Y3Ni2GeSi (Pbcm) | DFT (PBE) | maximum atom-resolved spin moment: 0.000 μ_B
tetragonal manganese selenide (I-4m2, #119) | DFT (PBE) | maximum atom-resolved spin moment: 4.016 μ_B
TiVO3 (R-3) | DFT (PBE) (remark: not the ground state) | maximum atom-resolved spin moment: 1.429 μ_B
LuFeC4 (I4/mmm) | DFT (PBE) | maximum atom-resolved spin moment: 0.000 μ_B
Mg3Y16Ni4Al (R3m) | DFT (PBE) | maximum atom-resolved spin moment: 0.000 μ_B
NaTiSSe (Pmm2) | hybrid DFT (HSE06) | maximum atom-resolved spin moment: 0.965 μ_B
orthorhombic nickel chromate (Cmcm, #63), -0.8% biaxial strain in the (001) plane | DFT (LDA) | maximum atom-resolved spin moment: 0.976 μ_B | E_strain: 1.120 meV atom⁻¹ | average of the two in-plane principal stresses (tension taken as positive): -1.866 GPa
hexagonal barium manganese vanadium oxide Ba₃MnV₂O₉ (P6₃/mmc, #194) | DFT (r2SCAN) | maximum atom-resolved spin moment: 4.410 μ_B